- gallium phosphide, vacancy–Si defect pair (VGa–SiGa), charge +1, spin 3/2, about Cs symmetry, nucleus: P with 1 Si at 2.26 Å and 2 Ga at 2.40 Å, 3.87 Å from the atom with the most spin: PBEsol on HSE06 geometries (remark: the ground state is unsure; not a gapped ground state in this method; the isotropic part lacks core polarization; in a test radical the isotropic part was over 25% off the all-electron value) isotropic ³¹P hyperfine coupling constant 135 MHz, ³¹P anisotropic hyperfine coupling constant b (A∥ = a + 2b) 23.3 MHz
- indium phosphide, vacancy–S defect pair (VIn–SP), charge 0, spin 1, about Cs symmetry, nucleus: P with 4 In at 2.56 to 2.57 Å, 4.07 Å from the atom with the most spin, mean of 2 alike: r2SCAN on HSE06 geometries (remark: the ground state is unsure; the isotropic part lacks core polarization) isotropic ³¹P hyperfine coupling constant 20.0 MHz, ³¹P anisotropic hyperfine coupling constant b (A∥ = a + 2b) 8.34 MHz
- hafnium silicate (I41/amd), P–P defect pair (PSi–PSi), charge -1, spin 1/2, about C1 symmetry, nucleus: P with 3 O at 1.55 to 1.58 Å and 1 P at 2.23 Å, part of the defect, 2.23 Å from the atom with the most spin: DD-PBE0 on HSE06 geometries (remark: this charge is never the stable one; the isotropic part lacks core polarization) isotropic ³¹P hyperfine coupling constant 592 MHz, ³¹P anisotropic hyperfine coupling constant b (A∥ = a + 2b) 27.7 MHz